amorphous C52H48 at 1.716 g/cm³ by r²SCAN+rVV10 (remark: a learned potential made the glass) => hydrostatic pressure 7.0 GPa
amorphous Si36H27B21N16 at 2.413 g/cm³ by r²SCAN+rVV10 (remark: a learned potential made the glass) => hydrostatic pressure 6.9 GPa
amorphous Si36.36N37.66H25.97 (at.%, mass density 2.3 g cm⁻³) by r²SCAN+rVV10 (remark: a learned potential made the glass) => hydrostatic pressure -1.2 GPa
amorphous C89Si11 at 3.020 g/cm³ by r²SCAN+rVV10 (remark: a learned potential made the glass) => hydrostatic pressure 8.3 GPa
amorphous Si57C37H6 (at.%, mass density 2.329 g cm⁻³) by r²SCAN+rVV10 (remark: a learned potential made the glass) => hydrostatic pressure -7.0 GPa
amorphous Si29C32N26H13 (at.%, mass density 2.337 g cm⁻³) by r²SCAN+rVV10 (remark: a learned potential made the glass) => hydrostatic pressure -3.7 GPa
amorphous Si51H49 (at.%, mass density 1.760 g cm⁻³) by r²SCAN+rVV10 (remark: a learned potential made the glass) => hydrostatic pressure 2.4 GPa
amorphous C82H18 (at.%, mass density 2.378 g cm⁻³) by r²SCAN+rVV10 (remark: a learned potential made the glass) => hydrostatic pressure 5.0 GPa
amorphous Si9C60O8H23 (mass density 2.259 g cm⁻³) by r²SCAN+rVV10 (remark: a learned potential made the glass) => hydrostatic pressure 4.4 GPa
amorphous Si79N11B10 at 2.330 g/cm³ by r²SCAN+rVV10 (remark: a learned potential made the glass) => hydrostatic pressure -1.0 GPa
amorphous Si84C16 (mass density 2.512 g cm⁻³) by r²SCAN+rVV10 (remark: a learned potential made the glass) => hydrostatic pressure -0.3 GPa
amorphous C54B26Si11N9 at 2.165 g/cm³ by r²SCAN+rVV10 (remark: a learned potential made the glass) => hydrostatic pressure -2.5 GPa
amorphous B39C61 (mass density 3.122 g cm⁻³) by r²SCAN+rVV10 (remark: a learned potential made the glass; the glass is under strong stress) => hydrostatic pressure 29.4 GPa
amorphous Si23C20N31H26 (at.%, mass density 2.621 g cm⁻³) by r²SCAN+rVV10 (remark: a learned potential made the glass) => hydrostatic pressure 3.9 GPa
amorphous B25C65N10 (mass density 2.802 g cm⁻³) by r²SCAN+rVV10 (remark: a learned potential made the glass) => hydrostatic pressure 8.7 GPa
amorphous B46C15N10H29 (at.%, mass density 1.851 g cm⁻³) by r²SCAN+rVV10 (remark: a learned potential made the glass) => hydrostatic pressure 2.0 GPa
amorphous Si67N17H16 (at.%, mass density 2.361 g cm⁻³) by r²SCAN+rVV10 (remark: a learned potential made the glass) => hydrostatic pressure 1.5 GPa
amorphous Si77N11H12 (at.%, mass density 2.251 g cm⁻³) by r²SCAN+rVV10 (remark: a learned potential made the glass) => hydrostatic pressure -0.8 GPa
amorphous C57H43 (at.%, mass density 1.752 g cm⁻³) by r²SCAN+rVV10 (remark: a learned potential made the glass) => hydrostatic pressure 5.9 GPa
amorphous Si48N47H5 (at.%, mass density 2.860 g cm⁻³) by r²SCAN+rVV10 (remark: a learned potential made the glass) => hydrostatic pressure -0.7 GPa
amorphous C88H12 (at.%, mass density 3.036 g cm⁻³) by r²SCAN+rVV10 (remark: a learned potential made the glass; the glass is under strong stress) => hydrostatic pressure 12.0 GPa
amorphous C58H42 (at.%, mass density 1.944 g cm⁻³) by r²SCAN+rVV10 (remark: a learned potential made the glass; the glass is under strong stress) => hydrostatic pressure 11.2 GPa